DFT results

According to transition-state theory on r²SCAN+rVV10, the reaction HfCp2Me2 → Hf(C5H5)2Me* + Me* (HfCp2Me2 = bis(cyclopentadienyl)dimethylhafnium) at a full inhibitor layer of pyridine (bound by pyridine → C5H4N* + ½ H2; 4.7 per nm²), less one molecule per cell, on clean Cu(111) surface (1.48 nm² cell, gas at 10 Pa) (remark: not checked against measurements; from a constrained structure, not a true saddle; its electronic state is in doubt; with estimated vibrations) has an Arrhenius Ea of the reaction from the adsorbed state at 250 °C of 1.70 eV, a log10 of the attempt frequency for reaction from the adsorbed state in s⁻¹ at 250 °C of 12.0, a log10 of the first-order rate constant for reaction of the adsorbed species, in s⁻¹, at 250 °C of -4.3, a log10 of the reverse rate constant in s⁻¹ at 250 °C of 4.1 and a log10 of forward reaction events per site per second at 250 °C, disregarding the reverse reaction of -12.1. According to transition-state theory on optB88-vdW//r²SCAN+rVV10, the reaction [C6H6N]* + WF6 → F* + [C6H6N]WF5* at a full inhibitor layer of aniline (bound by aniline → C6H6N* + ½ H2; 2.7 per nm²) on clean W(110) surface (1.48 nm² cell, gas at 10 Pa) (remark: not checked against measurements; from a constrained structure, not a true saddle; the adsorbed precursor is ionized, so this holds only at about one per cell; with estimated vibrations) has an Arrhenius Ea of the reaction from the adsorbed state at 400 °C of 1.25 eV, a log10 of the first-order rate constant for reaction of the adsorbed species, in s⁻¹, at 400 °C of 2.8 and a log10 of forward reaction events per site per second at 400 °C, disregarding the reverse reaction of -0.6. According to transition-state theory on rev-vdW-DF2//r²SCAN+rVV10, the reaction O-H* + HfCl4 → O-HfCl3* + HCl at a full inhibitor layer of (tert-butyl)(dimethylamino)dimethylsilane (bound by SiMe2(tBu)(NMe2) + H* → SiC6H15* + C2H7N; 2.1 per nm²), less one molecule per cell, on amorphous SiO₂ surface bearing 4.1 OH groups per nm² (1.45 nm² cell, gas at 10 Pa) (remark: not checked against measurements; one patch of a glass that a learned potential made; the slab has a lower form; with estimated vibrations) has an Arrhenius Ea of the reaction from the adsorbed state at 250 °C of 0.51 eV, a log10 of the first-order rate constant for reaction of the adsorbed species, in s⁻¹, at 250 °C of 8.2, a log10 of the reverse rate constant in s⁻¹ at 250 °C of 11.5 and a lg of the reactive collision probability at the surface at 250 °C of -1.8. At the transition-state theory on optB88-vdW//r²SCAN+rVV10 level, the reaction CoCp2 → C10H9Co* + H* (by C-H scission; CoCp2 = bis(cyclopentadienyl)cobalt) at a full inhibitor layer of aniline (bound by aniline → C6H6N* + ½ H2; 1.9 per nm²) on bare Ru(0001) (1.57 nm² cell, gas at 10 Pa) (remark: not checked against measurements; with estimated vibrations) shows an Arrhenius Ea of the reaction from the adsorbed state at 250 °C of 0.23 eV, a log10 of the first-order rate constant for reaction of the adsorbed species, in s⁻¹, at 250 °C of 9.6, a log10 of the reverse rate constant in s⁻¹ at 250 °C of 6.5 and a lg of the reactive collision probability at the surface at 250 °C of 0.0. At the transition-state theory on ωB97M-V//r²SCAN+rVV10 level, the reaction O-H* + Hf(OiPr)4 → O-Hf(OiPr)3* + iPrOH (Hf(OiPr)4 = tetraisopropoxohafnium) at a full inhibitor layer of bis(dimethylamino)dimethylsilane (bound by SiMe2(NMe2)2 + H* → SiC4H12N* + C2H7N; 1.7 per nm²), less one molecule per cell, on amorphous HfO₂ surface bearing 6.7 OH groups per nm² (1.19 nm² cell, gas at 10 Pa) (remark: not checked against measurements; crowded by its periodic images; one patch of a glass that a learned potential made; with estimated vibrations) shows an Arrhenius Ea of the reaction from the adsorbed state at 250 °C of 0.35 eV and a log10 of the first-order rate constant for reaction of the adsorbed species, in s⁻¹, at 250 °C of 9.7. At the transition-state theory on r²SCAN+rVV10 level, the reaction [C4H3S]* + Mo(CO)6 → [C4H3S]Mo(CO)5* + CO at a full inhibitor layer of thiophene (bound by thiophene → C4H3S* + ½ H2; 3.9 per nm²) on bare TiN(100) (1.78 nm² cell, gas at 10 Pa) (remark: not checked against measurements; its electronic state is in doubt; with estimated vibrations) shows an Arrhenius Ea of the reaction from the adsorbed state at 250 °C of 1.16 eV, a log10 of the attempt frequency for reaction from the adsorbed state in s⁻¹ at 250 °C of 10.6 and a log10 of the first-order rate constant for reaction of the adsorbed species, in s⁻¹, at 250 °C of -0.5.